O transport along the Σ7 symmetric tilt grain boundary of fcc Ir (boundary plane (321), tilt axis [-111]) | RPBE (remark: the same calculation in r2SCAN missed its lab check) | segregation energy from its most stable site in bulk Ir (negative if bound) -1.14 eV